Simulation summary

Compound & Space group & Theory & Electronic specific heat coefficient γ including spin-orbit coupling [mJ/(mol K²)] \\
\hline
Ca3Pt7B2 & R-3m & PBEsol with the coupling to phonons, with spin-orbit coupling & 5.89 \\
Nb2Te & P4/nmm & PBEsol with the coupling to phonons, with spin-orbit coupling & 15.98 \\